1. 4H-carborundum, Mo$_{Si}$ center, 4H, Si(k) site, neutral charge state, 2 unpaired electrons: HSE06 (remark: from a small supercell, whose images affect the defect strongly) Mo-C bond length (3 nearest C atoms) 2.01 angstrom, Mo–C stretching force constant for the 3 nearest C neighbors 13.3 eV/Å², Mo–C distance (4th nearest C atom) 2.06 angstrom, spring constant along the line from molybdenum to the 4th closest carbon atom 10.4 eV/Å²
2. diamond (carbon), Mo$_{i}$ center, neutral charge state: PBEsol (remark: from a small supercell, whose images affect the defect strongly) shortest Mo–C interatomic distance 1.74 angstrom, k$_{stretch}$(Mo–C) for the nearest C 42.8 eV/Å², Mo–C distance (2nd to 4th nearest C atoms) 1.83 angstrom, k$_{stretch}$(Mo–C) for the 2nd–4th closest C atoms to Mo 34.5 eV/Å², Mo–C distance (5th nearest C atom) 1.99 angstrom, spring constant along the line from molybdenum to the 5th closest carbon atom 19.1 eV/Å²